First-principles data

| Compound | Symmetry | Case | Theory | Remark | Result |
|---|---|---|---|---|---|
| cubic Al2Y | No. 227 | Al_Y-V_Y pair | RPBE | the same calculation in r2SCAN missed its lab check on diffusion in compounds | migration energy 1.35 eV; sum of defect formation energy and migration barrier, stoichiometric crystal at 300 °C 4.63 eV |
| EtI adsorbed on bare monoclinic WO3(001) | - | not dissociated, surface concentration 0.92E14 cm-2 | r²SCAN+rVV10 | not checked against measurements | adsorbate binding energy Eb (more negative = stronger binding) -0.83 eV |
| a-InGaZnO4 (cooling rate 3 K/ps) | - | Zn atom (bonded to 4 O; 3.57 Å from the defect) at an O vacancy (charge 0; the missing O was bonded to 1 Ga and 3 Zn; nearest metals Ga at 1.6 Å, Zn at 1.8 Å, Zn at 1.8 Å, Zn at 3.1 Å and Ga at 3.4 Å) | LAK on r²SCAN geometries | such values missed their lab check; a learned potential made the glass; the sign means little, as η is near 1 | ⁶⁷Zn NMR quadrupolar coupling parameter C_Q 14.9 MHz |
| a-In–Ga–Zn–O with cation ratio In:Ga:Zn = 1:2:1 | - | O atom (bonded to 2 Ga and 1 Zn at 1.84 to 1.94 Å) (the lower in coupling of 2 such), undefected host, quenched structure no. 4 | r²SCAN | such values missed their lab check; a learned potential made the glass | ¹⁷O quadrupolar coupling constant C_Q 3.16 MHz; quadrupolar asymmetry parameter ηQ 0.52 |
| amorphous In-Zn oxide (In:Zn = 2:1) | - | H atom (neighbours In at 1.88 Å (which has 4 O), In at 2.00 Å (5 O); nearest O at 2.78 and 2.88 Å) at an O vacancy holding one H (charge +1; as H on metal; the missing O was bonded to 3 In; nearest metals In at 2.0 Å, In at 2.1 Å, In at 2.8 Å, In at 3.3 Å and In at 3.7 Å) | r²SCAN | such values missed their lab check, which had only other elements; a learned potential made the glass | nuclear quadrupole coupling constant C_Q of ²H 0.066 MHz; quadrupolar asymmetry parameter ηQ 0.03 |
| wurtzite AlN | No. 186 | interstitial Cl (Cl_{i}) diffusion, path: the lowest for long-range travel, charge +1 | r²SCAN | not checked against measurements | lowest principal value of the elastic dipole difference, saddle point minus orientation-averaged ground state (positive = expansive) -10.2 eV; intermediate principal component of the activation elastic dipole, saddle point minus orientation-averaged ground state (positive if it expands the crystal) 4.7 eV; ΔP_max, largest principal elastic dipole of the transition state after subtracting the orientation-averaged ground-state dipole (positive for dilatation of the crystal) 14.7 eV |
| clean TiN (100) facet | - | MoF6 adsorbed on a full inhibitor layer of butylphosphonic acid (bound by BuPO3H2 → PC4H10O3* + ½ H2; 5.6 per nm²), less one molecule per cell,, 1.78 nm² slab cell, gas phase at 10 Pa | transition-state theory on rev-vdW-DF2//r²SCAN+rVV10 | not checked against measurements; it binds more strongly between the inhibitors; the adsorbed precursor is ionized, so this holds only at about one per cell; with estimated vibrations | log10 of the fractional coverage of physisorbed or chemisorbed intact molecules in equilibrium with the gas at 400 °C, not counting reactions -3.2 |
| hydroxylated wurtzite ZnO(0001), with 5.6 bridging OH per nm², after adsorbing 3.7 HF per nm² | - | 1.08 nm² cell | HSE06//r²SCAN+rVV10 | a rebuilt layer, which a real surface needn't reach; the polar slab has an unscreened field | E_VBM − E_vac for the upper half of the slab -7.52 eV; E_CBM − E_vac for the slab's top half -4.54 eV |
| gas-phase reaction MoCp2H2 + H2 → MoCpH3 + CpH | - | - | transition-state theory on r²SCAN-D4//PBE0-D3(BJ) | not checked against measurements; the saddle lies below the separated products; a ground state's spin is unsure; the products need a change of spin; oxidative addition wasn't searched | log10 of the reaction frequency per molecule (s⁻¹) in 100 Pa of co-reactant at 200 °C -22.5; log10 of the reaction frequency per molecule (s⁻¹) in 100 Pa of co-reactant at 300 °C -16.5; log10 of the reaction frequency per molecule (s⁻¹) in 100 Pa of co-reactant at 400 °C -12.2 |
| HfO2 | Pca21 | Ta on Hf's site, in the growth that favours it most, with chemical potentials relative to the elements of -0.09 eV for Ta and -2.76 eV for Hf | r²SCAN with HSE06 band edges | an unsure finite-size correction; not checked against measurements | E_f(q = -5, EF = E_VBM) 27.20 eV |
| a free-standing (001) film of 6 cation layers cut from polar orthorhombic (Pca21) Hf0.5Zr0.5O2 | - | polar axis c, Hf and Zr in alternate planes, 1×2 cell, with 2 × (OH⁻ added on the positive face and H⁺ added on the negative face), doped with 2 La for Hf and 1 O vacancy per 53 Å² cell, dopants in the middle layers | PBEsol on r²SCAN+rVV10 geometries | not checked against measurements; the doped film is only metastable | energy of solution of lanthanum from hexagonal La2O3, forming monoclinic HfO2 0.291 eV per La |
| reaction Ru(acac)2(CO)2(g) + 4 Al(CH3)2Cl(g) + H2(g) → RuAl2(s) + 2 Al(CH3)Cl2(g) + 2 CH3CCC(CH3)O(g) + 2 CO(g) + 6 CH3(g) + 2 H2O(g) | - | acac: acetylacetonate | CCSD(T) with measured sublimation enthalpies and rev-vdW-DF2's formation energy of the solid | - | reaction enthalpy at 298 K 13.06 eV |
| Ru(EtCp)(dmpd) adsorbed on Ru(0001) precovered with 1.3 (EtCp) per nm² | - | 1.59 nm² cell, dmpd: 2,4-dimethylpentadienyl | rev-vdW-DF2 | this method missed its lab check on clean surfaces | adsorption energy ΔE_ads (exothermic negative) -1.20 eV; change in adsorbate binding energy from the clean surface (positive = weakened, negative = strengthened) 0.29 eV |
| gas-phase reaction AsH2(SH) → AsH2 + SH | - | - | a collision-limit estimate on r²SCAN-D4//PBE0-D3(BJ) | not checked against measurements | upper bound on log10(k∞/s⁻¹) at 200 °C -10.2; upper bound on log10(k∞/s⁻¹) at 300 °C -5.4; upper bound on log10(k∞/s⁻¹) at 400 °C -2.1 |
| diamond cubic Si | Fd-3m | interstitial vanadium (V, which isn't a vacancy), charge 0, spin 5/2, about Td symmetry, nucleus: V with 10 Si at 2.49 to 2.73 Å, part of the defect and with the most spin | HSE06 | transition-metal guests' couplings missed their lab check; the ground state is unsure; the orbital term is left out, and may be large | ⁵¹V HFC tensor eigenvalue with the smallest absolute value -46.5 MHz; intermediate-magnitude principal value of the ⁵¹V hyperfine tensor -46.5 MHz; strongest principal component of the vanadium-51 hyperfine coupling -46.5 MHz; isotropic hyperfine coupling of vanadium-51 due to core polarisation -140 MHz |
| a-In–Ga–Zn–O with cation ratio In:Ga:Zn = 1:1:4 | - | Zn atom (bonded to 4 O; 3.59 Å from the defect) at an O vacancy (charge +2; the missing O was bonded to 1 Ga and 3 Zn; nearest metals Zn at 1.8 Å, Zn at 2.3 Å, Zn at 2.3 Å, Ga at 2.3 Å and Ga at 3.2 Å) | HSE06 on r²SCAN geometries | such values missed their lab check; a learned potential made the glass; includes a lasting rearrangement of the glass | ⁶⁷Zn NMR quadrupolar coupling parameter C_Q 16.5 MHz |
| the reaction Zr(N(CH3)2)2(Cp)* → Zr(N(CH3)2)2* + (Cp)* on Si-terminated ZrSi2(021) (axes c < a < b) | - | - | rev-vdW-DF2 | this method puts whole depositions too far uphill | reaction energy E_rxn, non-interacting separate adsorbates 0.69 eV |
| a-SiO2 slab with 4.1 surface OH per nm² | - | reaction C11H19O2* + H* → Hthd at a full inhibitor layer of 2,2,6,6-tetramethyl-3,5-heptanedione (enol) (bound by Hthd + OH* → C11H19O2* + H2O; 1.4 per nm²), supercell area of 1.45 nm² | ωB97M-V//r²SCAN+rVV10 | r2SCAN+rVV10 missed its lab check on layers' densities and losses; one patch of a glass that a learned potential made; the reference surface relaxed to a lower form; the slab has a lower form | activation energy barrier 2.46 eV; E_rxn, adsorbed final state 2.34 eV; E_rxn, separated final state 3.58 eV; desorption energy E_des of the gas-phase product 1.24 eV |
| HfGa2 | I41/amd | r2SCAN structure | LAK | - | specific Sharvin conductance, (001) plane 0.292 ×10¹⁵ S/m²; specific Sharvin conductance, (100) plane 0.444 ×10¹⁵ S/m²; specific Sharvin conductance, (110) plane 0.455 ×10¹⁵ S/m²; specific Sharvin conductance, (101) plane 0.440 ×10¹⁵ S/m²; specific Sharvin conductance, (111) plane 0.453 ×10¹⁵ S/m² |
| orthorhombic TiSi2 | No. 63 | migration of a lattice Ti atom into a neighboring V_Ti site, migration path of 3.31 Å, initial-to-final site vector (0, -0.21, 0.5) in crystal coordinates | RPBE | not checked against measurements | migration energy Em 4.57 eV |
| outward diffusion of O at the Si-terminated TaSi2(10-12) surface | - | 1.0 O atoms/nm², from its most stable site up to 2.15 Å deep to that on the surface | RPBE on rescaled rev-vdW-DF2 geometries | not checked against measurements; a lower route may have been missed | Ea (overall, without ZPE) 0.74 eV |
| beta-Si3N4 | No. 176 | P atom occupying a Si lattice site complexed with a B atom occupying a Si lattice site, charge +1, spin 1/2, about C1 symmetry, nucleus: Si with 4 N at 1.72 to 1.77 Å, 3.25 Å from the atom with the most spin | PBEsol on HSE06 geometries | - | site spin magnetisation (Voronoi-cell integration) 0.001 electrons |
| an extra Ag atom in amorphous Ti35Al15N50 | - | relaxed from the largest voids, mean over sites | r²SCAN | this method missed its lab check; a learned potential made the glass; single hops understate the barrier to diffusion | migration barrier of the lowest-energy single hop, relative to its starting site 1.61 eV; saddle-point solution energy of the lowest-barrier hop vs. bulk Ag 3.48 eV |
| cubic In2O3 | - | interstitial As atom | r²SCAN with HSE06 band edges | a lower state may be missing; an unsure finite-size correction; the host's gap may be too narrow | (+5/+3) charge transition level above the VBM 0.58 eV; (+5/+3) charge transition level below the CBM 2.03 eV |
| SiH3SiH2* → SiH3* + SiH2* on the Sc/Si-terminated ScSi(010) surface (lattice parameters c < a < b) | - | - | harmonic transition-state theory on optB88-vdW//rev-vdW-DF2 | the same calculation in rev-vdW-DF2 missed its lab check on barriers; the program warned about an electronic state | log10 of the reverse rate constant in s⁻¹ at 300 °C, per site at unit coverages 5.0 |
| Cu substituting for Al at the asymmetric 31° grain boundary (-5 -3 4)/(-3 2 1) in θ-CuAl2 | - | lowest-energy candidate structure, antisites per unit area: 1.81 nm⁻² | r²SCAN + Landauer transport | this method missed its lab check on pure metals' clean boundaries; includes any change in the boundary's own structure | change in specific resistance relative to the clean grain boundary 0.047 fΩ m² |
| rhombohedral Y2Rh3Ge | No. 166 | - | r²SCAN | not checked against measurements | electron-phonon coupling constant λ 0.461; λtr (∥ a) 0.438; λtr along the c axis 0.476; ω_log 13.4 meV |
| Al(N(CH3)2)(Me-amd)* → Al(Me-amd)* + N(CH3)2* on the Al/Co-terminated CoAl(110) surface | - | Me-amd: N,N'-dimethylacetamidinate | harmonic transition-state theory on optB88-vdW//rev-vdW-DF2 | the same calculation in rev-vdW-DF2 missed its lab check on barriers | log10 of the rate constant of the forward reaction in s⁻¹ at 200 °C 4.8; log10 of the rate constant of the forward reaction in s⁻¹ at 300 °C 6.2; log10 of the rate constant of the forward reaction in s⁻¹ at 400 °C 7.2; log10 of the reverse rate constant in s⁻¹ at 300 °C, per site at unit coverages 8.8 |
| wurtzite GaN with 16.7% Sc on the cation sublattice | - | stress-free, single Ga40Sc8N48 special quasirandom structure, lowest-barrier path found without constraints for polarization reversal in 48 formula units | PBEsol | not checked against measurements | polarization reversal barrier 96.2 meV per formula unit |
| bare (110) face of tungsten | - | pyridine adsorbed, supercell area of 1.13 nm² | rev-vdW-DF2//r²SCAN+rVV10 | this method missed its lab check on desorption | E_ads of the molecule (negative = bound) -2.88 eV |
| a-In–Ga–Zn–O with cation ratio In:Ga:Zn = 2:1:1 | - | O atom (bonded to 2 In and 1 Ga at 1.86 to 2.18 Å), undefected host, quenched structure no. 3 | HSE06 on r²SCAN geometries | such values missed their lab check; a learned potential made the glass | ¹⁷O quadrupolar coupling constant C_Q -4.86 MHz |
| an O vacancy near the interface of amorphous HfO2 on amorphous InGa3Zn2O8 | - | 5.5 Å into the amorphous HfO2 from interface 2, total charge +2, reaction: H in the O vacancy + H on a nearby anion → the vacancy + H2 | r²SCAN | one path at one site in one model; not checked against measurements | ETS − EIS 1.66 eV; backward barrier 0.06 eV; total-energy change from initial to final state 1.60 eV |